First-principles data

LaNiAl₆ (P4/mmm)
functional: DFT (r2SCAN)
nearest neighbours (Ni–Al): 2.49 Å
nearest neighbours (Al–Al): 2.51 Å
nearest neighbours (La–Al): 3.24 Å

Ti₄MoCo₃ (P4/mmm)
functional: DFT (r2SCAN)
nearest neighbours (Ti–Co): 2.59 Å
nearest neighbours (Ti–Mo): 2.67 Å